DFT results

crystal & case & theory & remark & result \\
\hline
substitutional Rh at a site 2.2 Å below the Ir(111) surface & - & RPBE on rescaled rev-vdW-DF2 geometries & the same calculation in rev-vdW-DF2 missed its lab check on pure metals & substitution energy (Rh taken from solid Rh, Ir returned to solid Ir) -0.12 eV; segregation energy (from the like site 4.4 Å deep, negative if this site is favored) -0.04 eV \\
Si-terminated TaSi$_{2}$(10-12) slab with one Ag atom substituted for Si in its uppermost atomic plane & - & rev-vdW-DF2 & this method missed its lab check on pure metals & substitution energy (Ag taken from solid Ag, Si returned to solid Si) 1.52 eV; segregation energy (from the like site 4.2 Å deep, negative if this site is favored) -0.75 eV \\
RhAl(110) slab with one Ni atom substituted at the Rh site 2.3 Å below its Al/Rh-terminated surface & - & BEEF-vdW on rescaled rev-vdW-DF2 geometries & the same calculation in rev-vdW-DF2 missed its lab check on pure metals & substitution energy (Ni taken from ferromagnetic solid Ni, Rh returned to solid Rh) 0.92 eV; segregation energy (from the like site 4.3 Å deep, negative if this site is favored) -0.19 eV \\
substitutional Mg at a site 4.3 Å below the Rh(111) surface & - & BEEF-vdW on rescaled rev-vdW-DF2 geometries & the same calculation in rev-vdW-DF2 missed its lab check on pure metals & substitution energy (Mg taken from solid Mg, Rh returned to solid Rh) -0.65 eV \\
P-substituted NbSi$_{2}$(10-12) (Si-terminated, one Si → P, site depth 0.4 Å) & - & RPBE on rescaled rev-vdW-DF2 geometries & the same calculation in rev-vdW-DF2 missed its lab check on pure metals & substitution energy (P taken from gaseous PH3 minus 3/2 H2, Si returned to solid Si) -0.73 eV; segregation energy (from the like site 4.1 Å deep, negative if this site is favored) -0.71 eV \\
titanium incorporated at one Al lattice site 2.3 Å beneath the Al-terminated (001) surface of CuAl$_{2}$ (θ) & - & BEEF-vdW on rescaled rev-vdW-DF2 geometries & the same calculation in rev-vdW-DF2 missed its lab check on pure metals & substitution energy (Ti taken from solid Ti, Al returned to solid Al) -0.18 eV; segregation energy (from the like site 4.7 Å deep, negative if this site is favored) 0.14 eV \\
one chlorine atom incorporated on the nickel sublattice of NiSi at 4.0 Å below the Ni/Si-terminated (111) face & axes b < a < c, Cl relaxes off the site & BEEF-vdW on rescaled rev-vdW-DF2 geometries & the same calculation in rev-vdW-DF2 missed its lab check on pure metals; metastable, as a structure with a displaced host atom lies over 1 eV lower & substitution energy (Cl taken from gaseous HCl minus ½ H2, Ni returned to ferromagnetic solid Ni) 5.11 eV \\
CoSi(100) slab with one Zn atom substituted at the Si site 4.4 Å below its Co/Si-terminated surface & - & rev-vdW-DF2 & this method missed its lab check on pure metals; the clean slab may be magnetic & substitution energy (Zn taken from solid Zn, Si returned to solid Si) 1.19 eV \\